Simulation summary

Within MACE-MPA-0 (machine-learned potential), InTlSr$_{2}$BrCl$_{5}$ (#1) is found to have a polycrystalline transverse sound velocity of 1.367 km/s and a θ$_{D}$ from elastic constants of 138.3 K.

Sn$_{3}$In$_{3}$Sr$_{2}$BaH$_{3}$ (#146) was studied in PBE0+SOC, where its polycrystalline transverse sound velocity equals 2.222 km/s and its θ$_{D}$ from elastic constants equals 248.8 K.

Within PET-OMat-S (machine-learned potential), Hf5TiFe4Ni2 (I4/mmm) is found to have a polycrystalline transverse sound velocity of 2.201 km/s and a θ$_{D}$ from elastic constants of 296.9 K.

Within r²SCAN, Mn3PtC (P-4m2) is found to have a polycrystalline transverse sound velocity of 3.031 km/s and a θ$_{D}$ from elastic constants of 431.1 K.

Within PET-OMAD-S (machine-learned potential), ordered Hf$_{0.25}$Zr$_{0.75}$IrAs (#215) is found to have a polycrystalline transverse sound velocity of 2.063 km/s and a θ$_{D}$ from elastic constants of 259.5 K.

Within PBEsol, Ta6NiPt (Pm-3) is found to have a polycrystalline transverse sound velocity of 2.502 km/s and a θ$_{D}$ from elastic constants of 327.1 K.

Within PET-OMat-S (machine-learned potential), ordered Ba$_{3}$Sn$_{0.5}$Ge$_{1.5}$Pb (#5) is found to have a polycrystalline transverse sound velocity of 1.596 km/s and a θ$_{D}$ from elastic constants of 156.8 K.

Within PBEsol, PbCd$_{2}$S$_{2}$Se (#1) is found to have a polycrystalline transverse sound velocity of 1.791 km/s and a θ$_{D}$ from elastic constants of 207.4 K.

Within PBEsol, Zn2Ge2PAs3 (C2) is found to have a polycrystalline transverse sound velocity of 2.895 km/s and a θ$_{D}$ from elastic constants of 343.4 K.

Within PBEsol, Al$_{6}$NP$_{5}$ (#25) is found to have a polycrystalline transverse sound velocity of 4.475 km/s and a θ$_{D}$ from elastic constants of 561.8 K.

Ca5Mg3Si4 (P-43m) was studied in PBEsol, where its polycrystalline transverse sound velocity equals 3.642 km/s and its θ$_{D}$ from elastic constants equals 405.1 K.

Within PBEsol, Ca$_{4}$N$_{2}$Se (#63) is found to have a polycrystalline transverse sound velocity of 3.420 km/s and a θ$_{D}$ from elastic constants of 422.4 K.

Zn$_{2}$BN$_{2}$Cl (#15) was studied in PBEsol, where its polycrystalline transverse sound velocity equals 2.785 km/s and its θ$_{D}$ from elastic constants equals 388.6 K.

MgZn5GeO8 (Immm) was studied in MACE-MPA-0 (machine-learned potential), where its polycrystalline transverse sound velocity equals 3.139 km/s and its θ$_{D}$ from elastic constants equals 475.5 K.

Zn$_{3}$PbTeSSe$_{2}$ (#8) was studied in PBEsol, where its polycrystalline transverse sound velocity equals 1.727 km/s and its θ$_{D}$ from elastic constants equals 197.0 K.

Within PET-OMAD-S (machine-learned potential), LuInV2O8 (I-4) is found to have a polycrystalline transverse sound velocity of 2.895 km/s and a θ$_{D}$ from elastic constants of 433.8 K.